crystal & space group & case & theory & remark & total spin magnetic moment of the cell [Bohr magnetons] & largest single-site spin moment (m_max) [Bohr magnetons] \\
\hline
Ga8Se5S3 & P1 & Cl substituting for S (site 2 of 3), 1 in 6 & vdW-DF-cx & doubtful: the moment doesn't fit the electron count, so bands are partly filled on this k-mesh & 0.556 & 0.097 \\
CdHgZnS3 & No. 156 & neutral zinc vacancy (V_Zn), 24-site supercell & DFT-PBEsol & doubtful: the moment doesn't fit the electron count, so bands are partly filled on this k-mesh & 0.911 & 0.114 \\
Ga3As2Sb & P3m1 & neutral Ga vacancy (site 2 of 6), 36-atom cell & DFT (LDA) & doubtful: the moment doesn't fit the electron count, so bands are partly filled on this k-mesh & 0.776 & 0.159 \\
ordered Zn0.25Cd0.75O & No. 215 & neutral zinc vacancy (V_Zn), 32-site supercell & DFT-PBE & doubtful: the moment doesn't fit the electron count, so bands are partly filled on this k-mesh & 0.905 & 0.120 \\
B1 LiH & - & lithium-site cobalt (Co_Li), site fraction 1/27 & PW91 & - & 2 & 1.458 \\
LiO & No. 189 & oxygen-site nitrogen (N_O) (site 2 of 2), site fraction 1/18 & MS2 & - & 1 & 0.438 \\
Al4B4Sb5As3 & No. 156 & arsenic-site silicon (Si_As) (next to 4 B), site fraction 1/9 & DFT-PBE & doubtful & 0.231 & 0.025 \\
CsHSO4 & P21/c & F substituting for O (site 3 of 4), 1 in 16 & PBE+D3(BJ) & - & 1 & 0.224 \\
Sc5InN6 & No. 65 & scandium-site manganese (Mn_Sc) (site 1 of 3), site fraction 1/10 & DFT-PBE & doubtful: the moment doesn't fit the electron count, so bands are partly filled on this k-mesh & 3.556 & 3.272 \\
ordered Ge0.4Si0.6 & No. 8 & neutral germanium vacancy (V_Ge) (next to 4 Si), 30-site supercell & rSCAN & doubtful: the moment doesn't fit the electron count, so bands are partly filled on this k-mesh & 0.667 & 0.130 \\
wurtzite AlN & P63mc & C substituting for N, under +2.4% of biaxial strain in the (0001) plane, 1 in 24 & DFT-PBE & - & 1 & 0.276 \\
ordered In0.5Ga0.25Al0.25N & No. 6 & aluminum-site zinc (Zn_Al), site fraction 1/4 & DFT-PBE & doubtful & 0.289 & 0.032 \\